We ran DD-r2SCAN on the vacancy–F complex (VC–FC) in 4H-CSi (on the hexagonal site of C and the quasi-cubic site of C, net spin 0 μB at charge +1 and 1 μB at charge 0, in a metastable form at charge 0) (remark: it has rearranged away from the named sites) and found that its ΔQ in the one-dimensional configuration coordinate diagram (+1/0) is 1.33 amu^½ Å and its ΔR_max between charge states +1 and 0 is 0.14 Å.